First-principles data

LDA predicts that rhombohedral LaYScAlO6 (R3) has a theoretical smallest direct gap of 4.286 eV.

PET-OMAD-S (machine-learned potential) predicts that orthorhombic YSbS (Pmmn) (on the lattice of YAsS) has a shear modulus (Hill average) of 69.77 GPa, a Young's modulus (Hill average) of 178.8 GPa, a Poisson's ratio (Hill average) of 0.282, a longitudinal speed of sound in a polycrystal of 5.854 km/s, a transverse speed of sound in a polycrystal of 3.228 km/s and an elastic Debye temperature of 394.1 K.

LDA predicts that tetragonal Ti5Co3 (P4/mmm) (remark: doubtful: the result may owe much to the strain of another method's geometry) has a spin polarisation near the Fermi level of -0.34 % and a largest spin moment on one atom of 0.305 μB.

LDA gives Co2C (Pnnm) (-2.25% uniaxial strain along [100]) (remark: doubtful: the average over energy may be far from the value at the Fermi level itself, and can even change the other way) a density of states within about 0.2 eV of the Fermi level of 0.889 states/eV per atom.

PBEsol predicts that monoclinic ordered LiGaSe1.5Te0.5 (C2) (on the lattice of Li2Ga2S3Te) has a theoretical smallest direct gap of 2.131 eV.

GW (G0W0 from r²SCAN) gives C5FeO5 (C2/c) (-2% biaxial strain in the (001) plane) a theoretical smallest direct gap of 6.347 eV.

BEEF-vdW gives a sheet of TaMoS2Se2 (+2% uniaxial strain along a shortest lattice vector) (remark: doubtful) a work function of 6.1 eV.

r2SCAN predicts that tetragonal PbCdSTe (I-4m2) has a density of states within about 0.2 eV of the Fermi level of 0.052 states/eV per atom.

r2SCAN predicts that CrRu2Rh6 (C2/m) (+2.4% biaxial strain in the (001) plane, other dimensions held) has a theoretical band gap of 0.0 eV.

MACE-MPA-0 (machine-learned potential) predicts that orthorhombic Ca4TeSF4 (Cmmm) (+2.4% uniaxial strain along [010], other dimensions held) has an energy relative to the unstrained cell of 3.966 meV/atom and a uniaxial stress, positive in tension of 2.808 GPa.

r2SCAN predicts that tetragonal Sr2Ni4Si3 (I-4m2) has a volume of 18 Å³/atom.

MACE-MPA-0 (machine-learned potential) gives rhombohedral BaCuZn2 (R-3m) an elastic Debye temperature of 211.0 K.